Simulation summary

crystal, symmetry, method, remark, ΔEf [eV atom⁻¹]
LaRuC2, Cmcm, MACE-MPA-0 (machine-learned potential), -, -0.26
CoIrAg14, Cmmm, r2SCAN, doubtful: it includes the strain energy of another functional's geometry, 0.16
P4Te3, R-3m, PET-MAD-S 1.6 (machine-learned potential), doubtful: it includes the strain energy of another functional's geometry, 0.25
TiRuCo2Si5, P3m1, MS2, doubtful: it includes the strain energy of another functional's geometry, -0.30
ScNb2Al4, I4/mmm, HSE06, doubtful: it includes the strain energy of another functional's geometry, -0.48
Ba2BiSb3O8, Cm, MS-PBEl, doubtful: it includes the strain energy of another functional's geometry, -1.76
Cu3Pt3NiSn, Amm2, PBEsol, -, -0.19
Pd2CuSn, Pmmm, WC, doubtful: it includes the strain energy of another functional's geometry, -0.32
TiAg2Al4, R-3m, r2SCAN, -, -0.14
Pb4CdTe5, C2/m, HSE06, -, -0.45
Hf3ZrSe3Te5, P3m1, vdW-DF-cx, doubtful: it includes the strain energy of another functional's geometry, -1.05
Ti4Rh4AsP3, P-43m, PET-OMAD-S (machine-learned potential), -, -0.98
Zr4Pd7Ge6, Im-3m, MACE-MPA-0 (machine-learned potential), -, -0.71
TaZnAl2, P4/mmm, PBEsol, -, -0.17
PZT 50/50, P4/mmm, r2SCAN, -, -2.62
HgSnSeTe, Amm2, rVV10, -, -0.12
Hf2AuAl, I4/mmm, RPA@r2SCAN, -, -0.36
Ca3PSb, Pmmn, r2SCAN, -, -1.27
Rb2Si3Te5, C2/m, vdW-DF-cx, -, -0.34
SrLuF5, C2/c, HSE06, -, -4.19
NbWCo8, P4/m, WC, doubtful: it includes the strain energy of another functional's geometry, 0.02
WMnFeGa, P-43m, PBEsol, -, -0.12
Zr3TiSe2Te6, P2/m, r2SCAN+rVV10, -, -1.11
La2Ni4InSi3, P-4m2, MACE-MPA-0 (machine-learned potential), -, -0.66